Within DFT-r2SCAN, Au3KTe2 (No. 164) is found to have a r2SCAN band gap before spin-orbit correction of 0.97 eV. Within DFT-r2SCAN, FeSiW (No. 62) is found to have an average volume per atom of 12.9 Å³/atom.